Relaxed structures from a DFT study of these cases:
- a Si vacancy with added H near the interface of pseudomorphic Si0.75Ge0.25 on Si(001)
- a Si vacancy near the interface of pseudomorphic Si0.75Ge0.25 on Si(001)

They can include metastable forms and reference structures, such as a clean host or a free molecule. Learned potentials proposed many of the starting structures, and made any amorphous part.

A periodic cell (Ge30HSi209, net moment 1 μB), relaxed in r2SCAN:
240
Lattice="12.174 0 0 0 12.174 0 0 0 32.9198" pbc="T T T"
Si 7.918 0.6 0.695
Si 11.566 1.857 0.695
Si 3.042 3.032 0.714
Si 6.683 4.287 0.698
Ge 10.344 5.477 0.721
Si 1.831 6.688 0.714
Si 5.47 7.928 0.714
Ge 9.12 9.139 0.718
Ge 0.629 10.311 0.692
Si 4.27 11.567 0.72
Ge 0.017 0.029 2.087
Si 3.662 1.216 2.088
Ge 7.314 2.443 2.091
Si 10.971 3.633 2.11
Si 2.414 4.851 2.062
Si 6.109 6.111 2.062
Si 9.751 7.314 2.122
Si 1.234 8.487 2.111
Si 4.859 9.744 2.094
Si 8.479 10.982 2.097
Ge 4.253 5.499 3.444
Si 7.916 6.712 3.443
Si 1.865 0.607 3.471
Si 5.474 1.797 3.469
Si 9.168 3.026 3.486
Si 0.612 4.273 3.456
Si 11.583 7.902 3.474
Si 3.042 9.143 3.474
Si 6.675 10.358 3.468
Ge 10.318 11.575 3.502
Si 0.013 6.08 4.838
Si 3.618 7.325 4.843
Si 7.305 8.522 4.795
Si 10.994 9.721 4.832
Si 2.472 10.98 4.841
Si 6.094 0.005 4.853
Si 9.726 1.242 4.909
Ge 1.207 2.43 4.868
Ge 4.872 3.626 4.879
Ge 8.538 4.877 4.856
Si 7.892 0.637 6.241
Si 10.403 5.462 6.235
Si 1.82 6.689 6.214
Ge 5.488 7.889 6.205
Ge 9.152 9.098 6.193
Ge 0.634 10.369 6.247
Si 4.269 11.621 6.22
Si 11.541 1.826 6.285
Si 3.028 3.04 6.276
Si 6.711 4.252 6.263
Si 3.662 1.236 7.637
Si 7.303 2.441 7.631
Si 10.957 3.659 7.647
Si 2.407 4.871 7.591
Si 6.088 6.056 7.619
Si 9.767 7.264 7.578
Si 1.236 8.492 7.603
Ge 4.896 9.786 7.612
Ge 8.546 10.969 7.633
Si 0.008 0.032 7.666
Si 4.234 5.429 8.937
Si 7.955 6.675 8.909
Si 1.851 0.62 9.013
Si 5.483 1.865 9.005
Si 9.118 3.053 9.004
Si 0.618 4.266 9.004
Ge 11.569 7.923 9.006
Ge 3.045 9.118 9.028
Si 6.715 10.349 9.025
Si 10.374 11.594 9.043
Si 8.477 4.9 10.331
Ge 6.12 0.028 10.398
Si 9.718 1.245 10.383
Si 1.264 2.453 10.369
Si 4.872 3.692 10.38
Si 0.041 6.081 10.387
Ge 3.724 7.211 10.426
Ge 7.339 8.465 10.368
Si 10.962 9.774 10.413
Si 2.406 10.961 10.393
Si 6.582 4.667 11.701
Ge 10.315 5.546 11.725
Si 7.899 0.78 11.806
Ge 11.588 1.817 11.753
Si 3.075 3.014 11.762
Si 1.84 6.65 11.792
Si 5.71 7.417 11.777
Si 9.127 9.217 11.77
Si 0.62 10.334 11.775
Ge 4.28 11.429 11.791
Si 3.64 1.163 13.143
Si 7.228 2.721 13.095
Si 9.688 7.383 13.132
Si 1.257 8.505 13.123
Si 8.499 11.055 13.141
Ge 10.934 3.688 13.174
Si 2.445 4.827 13.159
Ge 4.986 9.428 13.157
Si 0.009 12.139 13.159
H 5.377 5.856 13.928
Si 1.831 0.565 14.513
Ge 5.469 1.87 14.51
Si 9.053 3.122 14.522
Si 0.629 4.257 14.526
Si 7.941 6.762 14.548
Ge 11.557 7.954 14.509
Si 3.05 9.063 14.541
Si 6.73 10.341 14.533
Si 10.339 11.576 14.508
Si 4.15 5.442 14.664
Ge 9.687 1.247 15.884
Ge 1.215 2.41 15.914
Si 8.483 4.923 15.902
Ge 12.17 6.075 15.932
Si 7.315 8.541 15.92
Si 10.931 9.782 15.913
Si 2.445 10.925 15.877
Si 6.074 12.16 15.884
Si 4.827 3.644 15.984
Si 3.6 7.296 15.978
Si 7.864 0.595 17.284
Si 11.531 1.835 17.299
Si 3.032 3.032 17.339
Si 6.679 4.281 17.283
Si 10.304 5.475 17.299
Si 5.473 7.922 17.272
Si 9.131 9.141 17.294
Si 0.605 10.356 17.258
Si 4.248 11.564 17.255
Si 1.81 6.705 17.352
Si 12.16 0 18.636
Si 7.286 2.44 18.635
Si 6.074 6.101 18.649
Si 4.86 9.747 18.634
Si 3.641 1.195 18.658
Si 10.934 3.656 18.659
Si 2.417 4.866 18.683
Si 9.729 7.313 18.653
Si 1.19 8.546 18.663
Si 8.506 10.963 18.653
Si 1.807 0.605 20.011
Si 5.468 1.828 20.008
Si 9.11 3.038 20.01
Si 0.585 4.263 20.026
Si 4.253 5.486 20.02
Si 7.9 6.705 20.011
Si 11.547 7.922 20.022
Si 3.034 9.144 20.005
Si 6.68 10.351 20.009
Si 10.338 11.567 20.007
Si 6.079 0.004 21.371
Si 9.73 1.218 21.372
Si 1.204 2.433 21.375
Si 4.861 3.654 21.372
Si 8.508 4.872 21.367
Si 12.16 6.094 21.379
Si 3.639 7.316 21.37
Si 7.29 8.528 21.374
Si 10.937 9.746 21.379
Si 2.421 10.96 21.376
Si 7.905 0.608 22.733
Si 11.554 1.827 22.735
Si 3.032 3.047 22.731
Si 6.686 4.262 22.733
Si 10.333 5.481 22.733
Si 1.816 6.703 22.734
Si 5.465 7.919 22.733
Si 9.114 9.136 22.738
Si 0.595 10.35 22.735
Si 4.251 11.573 22.731
Si 12.164 0.003 24.096
Si 3.643 1.223 24.093
Si 7.298 2.436 24.092
Si 10.947 3.656 24.094
Si 2.426 4.874 24.091
Si 6.077 6.09 24.092
Si 9.727 7.307 24.094
Si 1.206 8.526 24.096
Si 4.86 9.746 24.092
Si 8.511 10.96 24.1
Si 1.818 0.615 25.454
Si 5.471 1.829 25.452
Si 9.123 3.044 25.454
Si 0.601 4.266 25.453
Si 4.253 5.481 25.452
Si 7.904 6.697 25.454
Si 11.554 7.915 25.455
Si 3.035 9.137 25.452
Si 6.684 10.351 25.456
Si 10.34 11.568 25.459
Si 6.078 0.004 26.815
Si 9.734 1.222 26.82
Si 1.212 2.442 26.815
Si 4.864 3.655 26.812
Si 8.513 4.869 26.815
Si 12.166 6.09 26.817
Si 3.645 7.309 26.809
Si 7.299 8.524 26.814
Si 10.95 9.742 26.817
Si 2.429 10.963 26.814
Si 7.904 0.611 28.175
Si 11.562 1.833 28.178
Si 3.041 3.049 28.174
Si 6.687 4.26 28.176
Si 10.339 5.476 28.175
Si 1.822 6.702 28.173
Si 5.473 7.912 28.169
Si 9.124 9.134 28.177
Si 0.605 10.351 28.173
Si 4.253 11.57 28.177
Si 0.002 0.005 29.534
Si 3.65 1.225 29.539
Si 7.297 2.434 29.539
Si 10.954 3.657 29.544
Si 2.435 4.877 29.533
Si 6.076 6.087 29.534
Si 9.73 7.303 29.532
Si 1.218 8.527 29.535
Si 4.869 9.739 29.528
Si 8.517 10.962 29.537
Si 1.826 0.612 30.898
Si 5.474 1.829 30.907
Si 9.123 3.042 30.899
Si 0.615 4.268 30.897
Si 4.255 5.482 30.905
Si 7.9 6.699 30.891
Si 11.561 7.91 30.884
Si 3.052 9.128 30.894
Si 6.688 10.352 30.894
Si 10.349 11.575 30.89
Si 8.495 4.869 32.245
Si 7.274 8.519 32.249
Si 10.951 9.738 32.226
Si 2.473 10.964 32.245
Si 6.087 -0.001 32.265
Si 9.743 1.22 32.264
Si 1.222 2.441 32.259
Si 4.86 3.655 32.269
Si 0.019 6.1 32.253
Si 3.65 7.308 32.272

A periodic cell (Ge30HSi209, charge +1), relaxed in r2SCAN:
240
Lattice="12.174 0 0 0 12.174 0 0 0 32.9198" pbc="T T T"
Si 7.911 0.596 0.688
Si 11.559 1.851 0.69
Si 3.035 3.027 0.711
Si 6.677 4.283 0.692
Ge 10.338 5.47 0.715
Si 1.825 6.682 0.71
Si 5.464 7.924 0.708
Ge 9.114 9.134 0.712
Ge 0.622 10.305 0.686
Si 4.263 11.563 0.715
Ge 0.004 0.019 2.081
Si 3.65 1.21 2.083
Ge 7.303 2.437 2.085
Si 10.958 3.625 2.105
Si 2.401 4.844 2.059
Si 6.098 6.104 2.056
Si 9.74 7.307 2.114
Si 1.222 8.479 2.105
Si 4.849 9.737 2.088
Si 8.467 10.975 2.088
Ge 4.239 5.492 3.437
Si 7.903 6.705 3.436
Si 1.849 0.6 3.465
Si 5.461 1.791 3.462
Si 9.154 3.018 3.481
Si 0.595 4.266 3.452
Si 11.568 7.894 3.467
Si 3.029 9.135 3.466
Si 6.662 10.351 3.46
Ge 10.302 11.567 3.495
Ge 8.52 4.869 4.849
Si 12.164 6.072 4.835
Si 3.6 7.316 4.835
Si 7.286 8.514 4.786
Si 10.97 9.709 4.824
Si 2.453 10.97 4.831
Si 6.077 12.17 4.845
Si 9.707 1.23 4.904
Ge 1.184 2.42 4.863
Ge 4.853 3.618 4.872
Si 7.872 0.625 6.237
Si 10.376 5.455 6.236
Si 1.798 6.68 6.204
Ge 5.469 7.88 6.196
Ge 9.127 9.084 6.191
Ge 0.608 10.362 6.232
Si 4.25 11.612 6.208
Si 11.516 1.818 6.283
Si 3.006 3.03 6.265
Si 6.692 4.244 6.255
Si 3.639 1.222 7.625
Si 7.284 2.433 7.623
Si 10.926 3.652 7.646
Si 2.38 4.859 7.579
Si 6.064 6.046 7.611
Si 9.732 7.252 7.585
Si 1.202 8.484 7.585
Ge 4.877 9.777 7.601
Ge 8.524 10.953 7.631
Si 12.157 0.017 7.657
Si 4.205 5.418 8.919
Si 7.913 6.66 8.927
Si 1.828 0.607 8.998
Si 5.463 1.847 8.986
Si 9.085 3.047 9.011
Si 0.59 4.257 8.995
Ge 11.539 7.916 8.997
Ge 3.007 9.127 8.999
Si 6.689 10.333 9.026
Si 10.352 11.579 9.038
Si 1.234 2.437 10.349
Ge 6.107 0.021 10.39
Si 9.701 1.234 10.374
Si 4.838 3.669 10.352
Si 8.427 4.888 10.356
Si 12.167 6.07 10.373
Ge 3.659 7.212 10.379
Ge 7.296 8.446 10.389
Si 10.931 9.757 10.412
Si 2.381 10.953 10.386
Ge 11.573 1.804 11.743
Si 3.05 2.985 11.732
Si 6.506 4.601 11.721
Ge 10.277 5.535 11.73
Si 7.896 0.755 11.798
Si 1.79 6.658 11.765
Si 5.577 7.441 11.768
Si 9.097 9.196 11.781
Si 0.595 10.328 11.77
Ge 4.264 11.434 11.774
Si 3.637 1.161 13.132
Si 7.241 2.691 13.09
Si 2.441 4.825 13.091
Si 9.674 7.37 13.146
Si 1.236 8.503 13.12
Si 8.5 11.044 13.143
Ge 10.946 3.684 13.159
Ge 4.966 9.452 13.154
Si 0.004 12.134 13.153
H 6.739 6.347 13.975
Si 1.835 0.56 14.502
Ge 5.487 1.837 14.493
Si 9.072 3.121 14.524
Si 0.642 4.26 14.531
Ge 11.546 7.954 14.51
Si 3.036 9.083 14.525
Si 6.737 10.328 14.532
Si 10.345 11.57 14.508
Si 4.087 5.413 14.623
Si 7.987 6.758 14.673
Ge 9.709 1.246 15.88
Ge 1.244 2.411 15.899
Si 4.909 3.666 15.915
Ge 0.031 6.085 15.925
Si 3.682 7.313 15.911
Si 10.954 9.789 15.921
Si 2.456 10.934 15.88
Si 6.092 12.147 15.886
Si 8.564 4.895 15.963
Si 7.363 8.584 15.977
Si 7.886 0.596 17.282
Si 11.556 1.838 17.295
Si 3.069 3.062 17.296
Si 6.717 4.287 17.294
Si 10.367 5.473 17.334
Si 1.864 6.697 17.317
Si 5.509 7.929 17.281
Si 9.175 9.168 17.328
Si 0.628 10.362 17.259
Si 4.268 11.564 17.252
Si 0.014 0.007 18.635
Si 3.681 1.215 18.634
Si 7.307 2.436 18.637
Si 1.238 8.546 18.643
Si 4.877 9.752 18.638
Si 10.98 3.651 18.673
Si 2.462 4.873 18.666
Si 6.101 6.105 18.654
Si 9.766 7.32 18.664
Si 8.537 10.981 18.671
Si 1.839 0.625 19.994
Si 5.492 1.831 20.01
Si 9.136 3.042 20.009
Si 0.628 4.265 20.027
Si 4.283 5.49 20.022
Si 7.93 6.709 20.014
Si 11.591 7.922 20.015
Si 3.058 9.148 20.008
Si 6.704 10.354 20.008
Si 10.369 11.582 20.016
Si 6.098 0.005 21.371
Si 9.755 1.227 21.377
Si 1.238 2.437 21.375
Si 4.884 3.656 21.373
Si 8.532 4.873 21.366
Si 0.019 6.097 21.377
Si 3.662 7.318 21.372
Si 7.313 8.531 21.374
Si 10.972 9.75 21.372
Si 2.447 10.973 21.365
Si 7.925 0.611 22.731
Si 11.579 1.836 22.735
Si 3.058 3.05 22.736
Si 6.709 4.264 22.732
Si 10.358 5.484 22.728
Si 1.84 6.706 22.737
Si 5.487 7.921 22.733
Si 9.142 9.138 22.73
Si 0.622 10.361 22.729
Si 4.271 11.576 22.731
Si 0.008 0.008 24.094
Si 3.662 1.224 24.095
Si 7.315 2.437 24.091
Si 10.967 3.661 24.093
Si 2.444 4.876 24.093
Si 6.095 6.091 24.09
Si 9.747 7.309 24.089
Si 1.226 8.532 24.092
Si 4.876 9.747 24.09
Si 8.531 10.961 24.094
Si 7.921 6.698 25.45
Si 11.571 7.919 25.45
Si 1.833 0.617 25.453
Si 5.487 1.829 25.452
Si 9.139 3.046 25.451
Si 0.617 4.27 25.454
Si 4.27 5.482 25.451
Si 3.051 9.139 25.451
Si 6.702 10.351 25.451
Si 10.356 11.571 25.454
Si 6.09 0.002 26.812
Si 9.744 1.222 26.816
Si 1.222 2.442 26.814
Si 4.875 3.654 26.81
Si 8.524 4.869 26.811
Si 0.003 6.093 26.814
Si 3.656 7.309 26.808
Si 7.31 8.523 26.809
Si 10.96 9.742 26.813
Si 2.439 10.963 26.812
Si 7.913 0.61 28.172
Si 11.57 1.832 28.175
Si 3.05 3.048 28.172
Si 6.697 4.26 28.173
Si 10.348 5.477 28.17
Si 1.831 6.702 28.17
Si 5.482 7.912 28.166
Si 9.133 9.134 28.172
Si 0.614 10.351 28.17
Si 4.263 11.569 28.173
Si 0.005 0.002 29.53
Si 3.653 1.222 29.535
Si 7.3 2.432 29.535
Si 10.957 3.655 29.54
Si 2.438 4.875 29.53
Si 6.079 6.085 29.53
Si 9.733 7.301 29.527
Si 1.221 8.525 29.532
Si 4.872 9.736 29.524
Si 8.52 10.959 29.533
Si 1.827 0.609 30.894
Si 5.475 1.827 30.903
Si 9.124 3.039 30.893
Si 0.616 4.265 30.893
Si 4.256 5.479 30.901
Si 7.901 6.696 30.886
Si 11.562 7.906 30.879
Si 3.053 9.125 30.89
Si 6.689 10.349 30.889
Si 10.35 11.572 30.886
Si 8.491 4.864 32.24
Si 0.014 6.095 32.248
Si 7.27 8.514 32.243
Si 10.947 9.733 32.22
Si 2.469 10.959 32.24
Si 9.738 1.216 32.259
Si 1.217 2.436 32.255
Si 4.855 3.651 32.265
Si 3.646 7.303 32.268
Si 6.082 12.169 32.26

A periodic cell (Ge30HSi209, charge +1), relaxed in r2SCAN:
240
Lattice="12.174 0 0 0 12.174 0 0 0 32.9198" pbc="T T T"
Si 7.922 0.586 0.693
Si 11.568 1.842 0.696
Si 3.042 3.018 0.714
Si 6.684 4.272 0.695
Ge 10.347 5.461 0.72
Si 1.833 6.67 0.709
Si 5.474 7.91 0.707
Ge 9.127 9.121 0.715
Ge 0.634 10.296 0.691
Si 4.276 11.55 0.715
Ge 0.022 0.011 2.088
Si 3.668 1.198 2.081
Ge 7.315 2.428 2.089
Si 10.972 3.617 2.112
Si 2.411 4.836 2.064
Si 6.111 6.094 2.059
Si 9.756 7.296 2.123
Si 1.234 8.464 2.106
Si 4.863 9.722 2.087
Si 8.484 10.962 2.091
Ge 4.254 5.477 3.44
Si 7.918 6.691 3.44
Si 1.875 0.589 3.467
Si 5.475 1.777 3.466
Si 9.168 3.006 3.485
Si 0.609 4.258 3.463
Si 11.588 7.879 3.479
Si 3.045 9.111 3.461
Si 6.68 10.331 3.459
Ge 10.323 11.547 3.499
Si 3.617 7.298 4.842
Si 7.306 8.498 4.793
Si 10.99 9.691 4.84
Si 2.47 10.943 4.821
Si 6.096 12.149 4.839
Si 9.733 1.214 4.899
Ge 1.225 2.413 4.864
Ge 4.874 3.606 4.879
Ge 8.541 4.858 4.856
Si 0.01 6.061 4.859
Si 7.895 0.602 6.223
Si 1.83 6.661 6.228
Ge 5.489 7.858 6.2
Ge 9.147 9.06 6.205
Ge 0.639 10.345 6.242
Si 4.264 11.58 6.191
Si 11.558 1.796 6.262
Si 3.037 3.029 6.289
Si 6.715 4.227 6.259
Si 10.391 5.445 6.254
Si 3.654 1.181 7.604
Si 7.318 2.405 7.606
Si 10.989 3.622 7.619
Si 2.432 4.861 7.633
Si 6.091 6.029 7.62
Si 9.735 7.234 7.622
Si 1.225 8.465 7.605
Ge 4.893 9.752 7.602
Ge 8.548 10.939 7.632
Si 0.011 0.005 7.655
Si 5.48 1.795 8.939
Si 1.844 0.616 9.003
Si 9.163 2.984 8.954
Si 0.617 4.252 9.014
Si 4.277 5.42 8.986
Si 7.913 6.62 8.97
Ge 11.562 7.896 9.016
Ge 3.033 9.128 9.021
Si 6.702 10.321 9.017
Si 10.383 11.552 9.034
Si 4.867 3.575 10.322
Si 8.54 4.791 10.29
Ge 6.129 0 10.382
Si 9.748 1.197 10.368
Si 1.271 2.449 10.378
Si 0.021 6.061 10.405
Ge 7.321 8.445 10.414
Si 10.953 9.74 10.421
Si 2.379 10.962 10.392
Ge 3.686 7.217 10.455
Si 6.731 4.149 11.609
Ge 10.296 5.501 11.745
Si 7.961 0.623 11.784
Ge 11.599 1.8 11.751
Si 3.078 3.065 11.765
Si 1.807 6.665 11.812
Si 9.129 9.151 11.795
Si 0.596 10.335 11.784
Ge 4.221 11.59 11.757
Si 5.484 7.923 11.851
H 6.337 5.364 12.365
Si 7.349 2.456 13.117
Si 9.534 7.289 13.15
Si 1.183 8.507 13.138
Si 3.626 1.25 13.162
Ge 11.011 3.68 13.179
Si 2.603 4.92 13.163
Ge 4.849 9.725 13.235
Si 8.515 10.969 13.158
Si 0.009 12.14 13.169
Si 1.826 0.594 14.521
Ge 5.491 1.875 14.525
Si 9.113 3.112 14.528
Si 0.73 4.302 14.519
Si 4.455 5.638 14.537
Si 7.64 6.723 14.524
Ge 11.453 7.927 14.509
Si 10.339 11.574 14.518
Si 2.96 9.121 14.578
Si 6.713 10.398 14.574
Si 6.075 0.024 15.934
Ge 9.713 1.251 15.905
Ge 1.242 2.447 15.913
Si 4.91 3.754 15.892
Si 8.443 4.929 15.864
Ge 0.007 6.086 15.919
Si 3.657 7.334 15.931
Si 7.266 8.556 15.926
Si 10.916 9.781 15.919
Si 2.412 10.97 15.915
Si 7.878 0.625 17.308
Si 11.554 1.857 17.303
Si 3.087 3.103 17.275
Si 6.699 4.288 17.303
Si 10.29 5.497 17.261
Si 1.841 6.725 17.311
Si 5.457 7.969 17.311
Si 9.112 9.149 17.285
Si 0.584 10.375 17.275
Si 4.241 11.585 17.276
Si 12.161 0.024 18.647
Si 3.663 1.253 18.631
Si 10.924 3.681 18.639
Si 6.078 6.122 18.648
Si 9.726 7.322 18.638
Si 1.21 8.558 18.646
Si 7.296 2.457 18.661
Si 2.438 4.894 18.655
Si 4.851 9.782 18.668
Si 8.501 10.972 18.655
Si 1.824 0.642 19.991
Si 5.472 1.847 20.017
Si 9.12 3.06 20.019
Si 0.59 4.288 19.995
Si 4.26 5.505 20.018
Si 7.905 6.719 20.011
Si 11.558 7.931 20
Si 3.028 9.162 20.019
Si 6.683 10.371 20.023
Si 10.336 11.582 20.007
Si 6.082 0.023 21.38
Si 9.731 1.232 21.373
Si 1.204 2.458 21.358
Si 4.862 3.673 21.374
Si 8.513 4.89 21.372
Si 12.167 6.108 21.365
Si 3.643 7.329 21.373
Si 7.296 8.541 21.376
Si 10.947 9.755 21.366
Si 2.426 10.991 21.368
Si 7.909 0.623 22.737
Si 11.56 1.84 22.727
Si 3.031 3.062 22.725
Si 6.69 4.275 22.734
Si 10.343 5.494 22.728
Si 1.819 6.712 22.73
Si 5.471 7.929 22.734
Si 9.125 9.145 22.733
Si 0.601 10.368 22.725
Si 4.253 11.585 22.733
Si 12.166 0.015 24.092
Si 3.642 1.236 24.089
Si 7.301 2.449 24.095
Si 10.952 3.666 24.089
Si 2.426 4.884 24.09
Si 6.081 6.1 24.093
Si 9.736 7.317 24.091
Si 1.211 8.54 24.087
Si 4.863 9.755 24.092
Si 8.518 10.969 24.095
Si 5.472 1.835 25.449
Si 4.256 5.486 25.45
Si 3.039 9.141 25.449
Si 1.82 0.619 25.451
Si 9.128 3.051 25.452
Si 0.604 4.27 25.451
Si 7.911 6.702 25.451
Si 11.563 7.923 25.451
Si 6.691 10.356 25.453
Si 10.344 11.575 25.455
Si 6.081 0.007 26.811
Si 9.736 1.226 26.817
Si 1.214 2.444 26.814
Si 4.866 3.658 26.811
Si 8.518 4.874 26.813
Si 12.17 6.095 26.813
Si 3.648 7.312 26.807
Si 7.303 8.527 26.811
Si 10.955 9.746 26.814
Si 2.432 10.966 26.811
Si 7.907 0.61 28.172
Si 11.565 1.831 28.176
Si 3.044 3.046 28.173
Si 6.692 4.259 28.173
Si 10.345 5.477 28.172
Si 1.826 6.699 28.17
Si 5.478 7.911 28.166
Si 9.13 9.133 28.173
Si 0.61 10.35 28.172
Si 4.258 11.568 28.174
Si 0.005 0.001 29.532
Si 3.652 1.22 29.537
Si 7.298 2.432 29.537
Si 10.956 3.653 29.541
Si 2.436 4.872 29.531
Si 6.079 6.083 29.53
Si 9.733 7.301 29.529
Si 1.221 8.523 29.532
Si 4.872 9.734 29.525
Si 8.521 10.959 29.534
Si 1.83 0.603 30.897
Si 5.477 1.821 30.905
Si 9.126 3.034 30.896
Si 0.617 4.258 30.894
Si 4.258 5.473 30.901
Si 7.904 6.69 30.887
Si 11.565 7.901 30.881
Si 3.056 9.119 30.89
Si 6.694 10.343 30.89
Si 10.353 11.568 30.889
Si 8.498 4.859 32.243
Si 0.02 6.087 32.249
Si 7.278 8.507 32.245
Si 10.956 9.728 32.223
Si 2.477 10.952 32.242
Si 9.745 1.211 32.263
Si 1.223 2.43 32.258
Si 4.859 3.645 32.268
Si 3.652 7.295 32.268
Si 6.092 12.162 32.261
